* Ba3CaIr2O9 (P-3m1), (0001) surface, ending in half a plane of Ca over Ba: r2SCAN meta-GGA outer atoms move out from slab middle (Ca) -0.19 Å
* bismuth niobate (P-1), lead dopant on a bismuth site (PbBi), 2i site, fractional coordinates 0.27, 0.12, 0.63, growth regime where this defect forms most readily: r2SCAN with HSE06 band edges formation energy with Fermi level in mid gap 0.20 eV
* selenium monosulfide (P1), (001) face, terminated by half a layer of Se, with S, Se and Se beneath, from the bulk band edges: HSE06 hybrid DFT ionization potential 5.58 eV
* cadmium pyroborate (P-1), nitrogen dopant on an oxygen site (NO), Wyckoff site 2i, x = 0.48, y = 0.15, z = 0.7: r2SCAN with HSE06 band edges transition level above valence band (+1/0) 0.56 eV, transition level below conduction band (+1/0) 3.80 eV, transition level above valence band (0/-1) 2.33 eV, transition level below conduction band (0/-1) 2.02 eV
* Na2Ca3Si6O16 (P-1), Al on Si's site, site 2i at 0.11 0.9 0.86: r2SCAN with HSE06 band edges (remark: further charges may be stable) emission width at 300 K (electron capture at charge 0) 0.78 eV
* V2O(PO4) (I4_1/amd), (001) face, terminated by half a layer of V, with 2 O beneath: r2SCAN meta-GGA tensile surface stress averaged over directions -0.4 N/m
* K3VO3S (P21/m), Sm on K's site, site 2e at 0.72 0.25 0.22, in the growth that favours it most: r2SCAN with HSE06 band edges (remark: further charges may be stable) formation energy with Fermi level in mid gap 0.64 eV
* stannite CuZn2InS4, nitrogen dopant on a sulfur site (NS): r2SCAN with HSE06 band edges (remark: further charges may be stable) zero phonon line (electron capture at charge 0) 1.45 eV, relaxation energy (electron capture at charge 0) 0.19 eV, mean phonon energy (electron capture at charge 0) 33 meV, lower bound on the Huang Rhys factor (electron capture at charge 0) 5.7, classical barrier to nonradiative capture (electron capture at charge 0) 2.12 eV, emission peak if radiative (electron capture at charge 0) 1.27 eV